Computed values

| Compound | Space group | Theory | Result |
|---|---|---|---|
| MnAs3 | Pnma | r2SCAN meta-GGA | magnetisation 0.51 T; spin polarisation at Fermi level 14 % |
| Sr3SnRuO7 | I4mm | r2SCAN meta-GGA | sizes of spin moments (with spin-orbit coupling, Ru) 1.15 μB; net spin moment (with spin-orbit coupling) 2.03 μB per formula unit |
| La2AgGa | Fm-3m | r2SCAN meta-GGA | magnetisation 0.029 T; spin polarisation at Fermi level 35 % |
| KLiTeI6 | P312 | r2SCAN+rVV10 | formation energy -0.72 eV per atom |